DFT results

uranium nitride chloride (space group P4/nmm), [001] axis strained uniaxially by +2% by DFT (PBEsol) => average Poisson strain -0.403 %
Lu2CCl2 (space group R-3m), +2% uniaxial strain along [1-100] by r²SCAN+D3(BJ) => average Poisson strain -0.425 %
α-SnO (space group P4/nmm), -1.2% uniaxial strain along [110] by r²SCAN+D3(BJ) => average Poisson strain 0.216 %
Al4Fe5Cr (space group P4/mmm), [001] axis strained uniaxially by +1.5% by DFT (PBEsol) => average Poisson strain -0.476 %
Zr2PdCu (space group P4/mmm), +2% uniaxial strain along [110] by DFT (r2SCAN) => average Poisson strain -0.799 %
PbMo3Nb3Ge (space group R3), [0001] axis strained uniaxially by +2% by DFT (r2SCAN) => average Poisson strain -0.614 %
Li5HCl4 (space group I4/mmm), [110] axis strained uniaxially by +1% by hybrid DFT (HSE06) => average Poisson strain -0.286 %
AlNi6Te2 (space group I4mm), [001] axis strained uniaxially by +3% by DFT (r2SCAN) => average Poisson strain -1.158 %
B2AsBi (space group R3m), [11-20] axis strained uniaxially by -1% by DFT (r2SCAN) => average Poisson strain 0.146 %
NiFe2B (space group I-4), [001] axis strained uniaxially by +1% by DFT (r2SCAN) => average Poisson strain -0.249 %
Cd6S2SeTe3 (space group P3m1), [0001] axis strained uniaxially by +1% by hybrid DFT (HSE06) => average Poisson strain -0.295 %
V5Ge3 (space group P63/mcm), [1-100] axis strained uniaxially by +1% by DFT (r2SCAN) (remark: doubtful) => average Poisson strain -0.232 %
NbV5 (space group P-3m1), -2% uniaxial strain along [0001] by DFT (r2SCAN) => average Poisson strain 0.849 %
In5N2As2Sb (space group R3m), [0001] axis strained uniaxially by -2% by DFT (r2SCAN) => average Poisson strain 0.584 %
gadolinium ditelluride (space group P4/nmm), [001] axis strained uniaxially by -1% by DFT (PBEsol) => average Poisson strain 0.220 %
La2Co4InGa3 (space group P-4m2), +1% uniaxial strain along [001] by DFT (r2SCAN) => average Poisson strain -0.369 %
AlGaCo (space group P42/mmc), [001] axis strained uniaxially by +2% by DFT (r2SCAN) => average Poisson strain -0.470 %
Zn4MgSe2Te3 (space group R3m), [11-20] axis strained uniaxially by +1% by DFT (r2SCAN) => average Poisson strain -0.286 %
Co6TiGe6 (space group P6/mmm), [0001] axis strained uniaxially by -0.75% by DFT (r2SCAN) => average Poisson strain 0.235 %
W3Se2Te4 (space group P3m1), [1-100] axis strained uniaxially by -0.8% by r²SCAN+rVV10 => average Poisson strain 0.138 %
CdLi2SiTe4 (space group I-42m), [001] axis strained uniaxially by -0.75% by hybrid DFT (HSE06) => average Poisson strain 0.221 %
Sb2Se2Te (space group R-3m), [11-20] axis strained uniaxially by -2% by HSE06+D3 => average Poisson strain 0.678 %
La2Au6Al (space group P-3m1), -0.8% uniaxial strain along [0001] by DFT (r2SCAN) => average Poisson strain 0.364 %
AlIn3GaN5 (space group R3m), [11-20] axis strained uniaxially by -2.25% by hybrid DFT (HSE06) => average Poisson strain 0.621 %
Mn3FeAl4 (space group P4/mmm), -1.5% uniaxial strain along [001] by DFT (PBEsol) => average Poisson strain 0.584 %
wurtzite cadmium selenide (space group P63mc), [1-100] axis strained uniaxially by -1.2% by hybrid DFT (HSE06) => average Poisson strain 0.417 %
NiCo2HfSi5 (space group P3m1), [0001] axis strained uniaxially by +1.6% by DFT (r2SCAN) => average Poisson strain -0.494 %
AgAlF6 (space group R-3), [0001] axis strained uniaxially by -1% by DFT (r2SCAN) => average Poisson strain 0.449 %
beta-CuCNS (space group R3m), [11-20] axis strained uniaxially by +0.8% by hybrid DFT (HSE06) => average Poisson strain -0.197 %
Ag2AuPt (space group R-3m), [0001] axis strained uniaxially by -1.2% by DFT (r2SCAN) => average Poisson strain 0.378 %
NaBiS2 (space group I41/amd), +0.5% uniaxial strain along [110] by DFT (PBEsol) => average Poisson strain -0.163 %
TiW2S2Se4 (space group P3m1), [11-20] axis strained uniaxially by -1.2% by r²SCAN+D3(BJ) => average Poisson strain 0.211 %